DFT results

ordered Ga0.2Al0.8P0.8As0.2 (Imm2), (100)-oriented surface, 7.8 Å thick layer / r²SCAN / ionisation energy 5.86 eV
NbMo5Ir2 (P-4m2), neutral Mo vacancy (site 2 of 2), 32-atom cell, from the pure elements / r²SCAN / E_f 1.73 eV